r²SCAN+rVV10 run on Ba-substituted Pbca Hf₀.₅Zr₀.₅O₂ (antipolar orthorhombic), Ba/(all cations) = 3.12%, compensating O vacancy site fraction = 1.56%, ε_xx = ε_yy = -2% referred to the polar phase's (111) plane, this phase's own lowest-energy orientation, one SQS realization, Zr₁₆Hf₁₅BaO₆₃ finished: effective coordination number of Ba = 7.2, mean bond length around Ba = 2.611 Å, effective coordination number of Hf = 6.7, mean bond length around Hf = 2.117 Å, effective coordination number of Zr = 6.7, mean bond length around Zr = 2.136 Å